Calculated properties

ordered Mo0.5W0.5STe (P-6m2), +1.5% biaxial strain parallel to (0001), zero out-of-plane strain; PBE+D3(BJ); lowest ω_opt(Γ) (< 0 if imaginary): 28.60 cm-1
RbBr (Pm-3m), +2% biaxial strain in the (001) plane, other dimensions held; GW (G₀W₀@PBE); calculated direct band gap: 6.820 eV; vs lab value: unstrained RbBr (rocksalt, Fm-3m): band gap 7.4 eV
Sr2ZrSnO6 (I4/m); MACE-MPA-0 (machine-learned potential); cell volume per atom: 14.0 Å^3/atom
Cr9Ga2Bi (Pmmm); GGA-PBE; cell volume per atom: 13.0 Å^3/atom
Ge2SiN4 (P21/m); DFT-LDA; hole eff. mass (directional harmonic avg.): 1.447 m₀
CoNi2Si6 (P-3m1); GGA-PBE; lattice constant a: 3.812 Å; c: 9.425 Å; volumetric mass density: 4.827 g/cc; average nearest-neighbor distance ⟨dNN⟩: 2.320 Å
TlAgNiF4 (I4mm), using the TlNaNiF4 cell parameters; LDA+U; net magnetic moment μ: 0.29 μB per atom
rutile ZnF2, uniaxial strain ε = -1.5% along [001]; HSE06@PBE; calculated energy gap: 5.98 eV; vs lab value: unstrained ZnF2 (P42/mnm): band gap 7.0 eV